{"formula": "W at the Σ7 (321)[-111] symmetric tilt grain boundary in fcc Ir", "case": "substituting for Ir, 3.62 solute atoms per nm²", "xc": "LAK + Landauer transport", "remark": "the same calculation in r2SCAN missed its lab check on pure metals' clean boundaries; the solute hardly binds there; the solute's site lies off the boundary plane; may not be converged", "specific resistance added to the clean boundary's [fΩ m²]": 0.21, "specific resistance [fΩ m²]": 1.03, "mean electron reflection probability [%]": 67.0, "Landauer conductance per area [×10¹⁵ S/m²]": 0.6525}
{"formula": "W bicrystal (bcc) with C interstitial at its asymmetric Σ27 (1 -4 1)/(-11 -4 5) boundary, 35.4°", "case": "rank 26 among 77 sites, lowest MLIP energy first, solute density 0.78 nm⁻²", "xc": "r²SCAN + Landauer transport", "remark": "this method missed its lab check on pure metals' clean boundaries", "specific resistance added to the clean boundary's [fΩ m²]": 0.098, "specific resistance [fΩ m²]": 1.55, "mean electron reflection probability (incident from the (1 -4 1) grain) [%]": 57.6, "mean electron reflection probability (incident from the (-11 -4 5) grain) [%]": 56.5, "Landauer conductance per area [×10¹⁵ S/m²]": 0.3679}
{"formula": "fcc Rh Σ3(112)[1-10] symmetric tilt GB with Ti solute", "case": "dopant on Rh site, 1.41 dopant atoms/nm²", "xc": "LAK + Landauer transport", "remark": "the same calculation in r2SCAN missed its lab check on pure metals' clean boundaries; may not be converged", "specific resistance added to the clean boundary's [fΩ m²]": 0.044, "specific resistance [fΩ m²]": 0.391, "mean electron reflection probability [%]": 47.8, "Landauer conductance per area [×10¹⁵ S/m²]": 1.220}
{"formula": "Ni at the Σ7(321)[-111] symmetric tilt GB in fcc Cu", "case": "dopant on Cu site, 4.18 dopant atoms/nm²", "xc": "PBEsol + Landauer transport", "remark": "the same calculation in r2SCAN missed its lab check on pure metals' clean boundaries; the solute hardly binds there; the solute's site lies off the boundary plane; may not be converged", "specific resistance added to the clean boundary's [fΩ m²]": 0.065, "specific resistance [fΩ m²]": 0.220, "mean electron reflection probability [%]": 20.1, "Landauer conductance per area [×10¹⁵ S/m²]": 0.9152}